DFT results

compound & space group & case & functional & remark & enthalpy relative to the R3m structure [meV/atom] \\
\hline
orthorhombic ZnSiN2 & - & pressurized to 5 GPa & PBEsol & - & -313.2 \\
WS2 & No. 205 & pressurized to 0.5 GPa & LDA & doubtful: it includes the strain energy of another functional's geometry & 650.7 \\